DFT (PBEsol) predicts that BaCoSO in Cmcm, #63 (+2.25% strain applied along the [010] axis) (remark: doubtful) has an electron spin polarization in an energy window around E_F of -49.27 %. DFT (PBE) gives Ba2Mn2Sb2O in P63/mmc, #194 (-1.5% strain applied along the [0001] axis) an electron spin polarization in an energy window around E_F of -22.04 %, a largest single-site spin moment (m_max) of 4.135 μB, a strain energy per atom of 1.183 meV/atom and a σ_uniaxial (tensile > 0) of -0.828 GPa. DFT (PBEsol) gives Mn3Co3GaPb in P4mm (remark: doubtful) an electron spin polarization in an energy window around E_F of -36.61 %. TPSS predicts that Ti3Cr3C2N4 in P3m1, #156 has an electron spin polarization in an energy window around E_F of 21.60 %. WC predicts that B2 TiCo has an electron spin polarization in an energy window around E_F of 26.11 %. PBE+D3(BJ) gives WMo2ReS8 in P3m1, #156 ((0001) in-plane biaxial strain of +2%) (remark: doubtful) an electron spin polarization in an energy window around E_F of 19.51 %. DFT (PBEsol) gives BiFeO3 in R3c, #161 (FM) (remark: doubtful) an electron spin polarization in an energy window around E_F of -48.78 %. DFT (PBEsol) gives Ti2Co12P7 in P-6, #174 (remark: doubtful: the average over energy may be far from the value at the Fermi level itself, and can even change the other way) an electron spin polarization in an energy window around E_F of -9.54 %. DFT (PBEsol) gives ZrVN2 in P4/mmm (remark: doubtful) an electron spin polarization in an energy window around E_F of 25.39 % and a largest single-site spin moment (m_max) of 0.520 μB. DFT (PBEsol) gives BaSr2Ru3O9 in P4/mmm, #123 ((100) in-plane biaxial strain of -0.5%) an electron spin polarization in an energy window around E_F of -0.18 % and an avg. in-plane stress (+ = tension) of -1.837 GPa.